{"formula": "5-atom Au cluster on bare β-Si3N4(0001)", "case": "most stable configuration found, no reaction with the surface", "xc": "DFT (PBEsol)", "remark": "the same calculation in r2SCAN+rVV10 missed its lab check; the surface is metastable, as it has a lower form", "binding energy per atom relative to isolated adatoms (positive = bound) [eV]": 0.50, "single-atom removal energy, referenced to an isolated adatom on the surface [eV]": 0.51}
{"formula": "a 2-atom Mn cluster on bare GaAs(110)", "case": "lowest form found, unreacted with the surface", "xc": "HSE06+D3(BJ)//r2SCAN+rVV10", "remark": "the same calculation in r2SCAN+rVV10 missed its lab check; an atom lies within the surface; the heaped form may be barely stable, or a saddle", "binding energy per atom relative to isolated adatoms (positive = bound) [eV]": -0.02, "single-atom removal energy, referenced to an isolated adatom on the surface [eV]": -0.04, "mean adsorption energy per atom relative to free atoms (positive = exothermic) [eV]": 2.07}
{"formula": "Nb_4 on the (101) surface of α-cristobalite SiO2 bearing 4.9 F atoms per nm²", "case": "most stable configuration found, no reaction with the surface", "xc": "DFT (PBEsol)", "remark": "the same calculation in r2SCAN+rVV10 missed its lab check; rests on an intact structure that is metastable against reacting with the surface", "binding energy per atom relative to isolated adatoms (positive = bound) [eV]": 4.03, "single-atom removal energy, referenced to an isolated adatom on the surface [eV]": 5.23, "formation energy per atom relative to the bulk metal [eV]": 3.26, "energy to split into supported clusters of 2 and 2 atoms [eV]": 4.93}
{"formula": "Co_2 on single-layer MoTe2", "case": "most stable configuration found, no reaction with the surface", "xc": "rev-vdW-DF2", "remark": "the same calculation in r2SCAN+rVV10 missed its lab check; an atom lies within the surface; includes the cost of raising sunken adatoms to the surface; a much lower form may have been missed; rests on an intact structure that is metastable against reacting with the surface; a cluster changed between flat and heaped in this method; the flat form isn't level", "binding energy per atom relative to isolated adatoms (positive = bound) [eV]": -0.47, "single-atom removal energy, referenced to an isolated adatom on the surface [eV]": -0.94}
{"formula": "2-atom Ir nucleus on H-terminated Si(111) (1 H per top Si)", "case": "energetically lowest form found, including reactive binding to the surface", "xc": "DFT (PBEsol)", "remark": "the same calculation in r2SCAN+rVV10 missed its lab check; an atom lies within the surface; it reacts with the surface, and a lower structure may well be missing", "binding energy per atom relative to isolated adatoms (positive = bound) [eV]": 0.50, "formation energy per atom relative to the bulk metal [eV]": 1.17}
{"formula": "a 6-atom Sn cluster on bare C54-TiSi2(001)", "case": "lowest form found, unreacted with the surface", "xc": "RPBE", "remark": "the same calculation in r2SCAN+rVV10 missed its lab check; the thin slab distorts; the surface is metastable, as it has a lower form", "binding energy per atom relative to isolated adatoms (positive = bound) [eV]": -0.08, "mean adsorption energy per atom relative to free atoms (positive = exothermic) [eV]": 3.25, "energy to split into supported clusters of 4 and 2 atoms [eV]": 0.03}
{"formula": "a 4-atom Ni cluster on W(110), with half a layer of O in threefold hollows (2×1)", "case": "lowest form found, unreacted with the surface", "xc": "r2SCAN+rVV10", "remark": "this method missed its lab check; a larger cell may hold a lower, longer shape; rests on an intact structure that is metastable against reacting with the surface", "binding energy per atom relative to isolated adatoms (positive = bound) [eV]": 0.08, "single-atom removal energy, referenced to an isolated adatom on the surface [eV]": -0.33, "formation energy per atom relative to the bulk metal [eV]": 0.89, "mean adsorption energy per atom relative to free atoms (positive = exothermic) [eV]": 3.96, "energy to split into supported clusters of 2 and 2 atoms [eV]": -0.21}
{"formula": "cluster of 4 Zn atoms on a 1L h-BN sheet", "case": "most stable configuration found, no reaction with the surface", "xc": "HSE06+D3(BJ)//r2SCAN+rVV10", "remark": "the same calculation in r2SCAN+rVV10 missed its lab check", "binding energy per atom relative to isolated adatoms (positive = bound) [eV]": 0.13, "mean adsorption energy per atom relative to free atoms (positive = exothermic) [eV]": 0.36, "energy to split into supported clusters of 2 and 2 atoms [eV]": 0.34}
{"formula": "cluster of 2 Ag atoms on Rh(111)", "case": "most stable configuration found, no reaction with the surface", "xc": "r2SCAN+rVV10", "remark": "this method missed its lab check; the slab's magnetism may be an artefact", "binding energy per atom relative to isolated adatoms (positive = bound) [eV]": 0.09, "single-atom removal energy, referenced to an isolated adatom on the surface [eV]": 0.18, "formation energy per atom relative to the bulk metal [eV]": 0.22, "mean adsorption energy per atom relative to free atoms (positive = exothermic) [eV]": 2.95}
{"formula": "Pt_2 on single-layer MoSe2", "case": "most stable configuration found, no reaction with the surface", "xc": "HSE06+D3(BJ)//r2SCAN+rVV10", "remark": "the same calculation in r2SCAN+rVV10 missed its lab check; the flat form isn't level", "binding energy per atom relative to isolated adatoms (positive = bound) [eV]": 0.04, "single-atom removal energy, referenced to an isolated adatom on the surface [eV]": 0.09, "mean adsorption energy per atom relative to free atoms (positive = exothermic) [eV]": 2.99}
{"formula": "cluster of 5 Pd atoms on the clean (100) surface of distorted cubic TaN", "case": "most stable configuration found, no reaction with the surface", "xc": "DFT (PBEsol)", "remark": "the same calculation in r2SCAN+rVV10 missed its lab check; rests on an intact structure that is metastable against reacting with the surface; a soft, vacancy-free slab, unlike the real crystal", "binding energy per atom relative to isolated adatoms (positive = bound) [eV]": 0.53, "single-atom removal energy, referenced to an isolated adatom on the surface [eV]": 0.70, "formation energy per atom relative to the bulk metal [eV]": 0.56, "mean adsorption energy per atom relative to free atoms (positive = exothermic) [eV]": 3.88, "energy to split into supported clusters of 3 and 2 atoms [eV]": 1.08}
{"formula": "4-atom Mg cluster on TiN(111) terminated by a complete F layer at the positions of the next N layer", "case": "most stable configuration found, no reaction with the surface", "xc": "RPBE", "remark": "the same calculation in r2SCAN+rVV10 missed its lab check; a cluster changed between flat and heaped in this method; an idealized termination", "binding energy per atom relative to isolated adatoms (positive = bound) [eV]": 0.32, "single-atom removal energy, referenced to an isolated adatom on the surface [eV]": 0.37, "formation energy per atom relative to the bulk metal [eV]": 0.99, "mean adsorption energy per atom relative to free atoms (positive = exothermic) [eV]": 0.34, "energy to split into supported clusters of 2 and 2 atoms [eV]": 0.50}
{"formula": "Zn_4 cluster on hydroxylated α-Al2O3(0001) with 15.3 bridging OH groups per nm²", "case": "most stable configuration found, no reaction with the surface", "xc": "r2SCAN+rVV10", "remark": "this method missed its lab check", "binding energy per atom relative to isolated adatoms (positive = bound) [eV]": 0.32, "single-atom removal energy, referenced to an isolated adatom on the surface [eV]": 0.82, "formation energy per atom relative to the bulk metal [eV]": 1.09, "mean adsorption energy per atom relative to free atoms (positive = exothermic) [eV]": 0.59, "energy to split into supported clusters of 2 and 2 atoms [eV]": 1.25}